DFT results

With transition-state theory on r2SCAN+rVV10, we obtain for the reaction O-H* + MoF6 → O-MoF5* + HF at a full inhibitor layer of bis(dimethylamino)dimethylsilane (bound by SiMe2(NMe2)2 + H* → SiC4H12N* + C2H7N; 2.1 per nm²), less one molecule per cell, on amorphous SiO₂ with 4.1×10¹⁴ OH/cm² (1.45 nm² supercell, gas pressure 10 Pa) (remark: not checked against measurements; its electronic state is in doubt; one patch of a glass that a learned potential made; the reference layer relaxed to a lower form; the slab has a lower form; with estimated vibrations) a Arrhenius activation energy of the reaction from the adsorbed state (400 °C) of 0.85 eV, a log10 of the prefactor of the reaction from the adsorbed state in s⁻¹ (400 °C) of 12.0 and a log10 of the rate constant of the reaction from the adsorbed state in s⁻¹ (400 °C) of 5.6.